Simulation summary

According to DD-r2SCANH with spin-orbit coupling, SnCa₃Te₄ [R3̄m, rhombohedral] has a calculated energy band gap of 1.97 eV.
According to r2SCAN, RhMn [Pm3̄m, cubic] has a calculated energy band gap of 0.00 eV.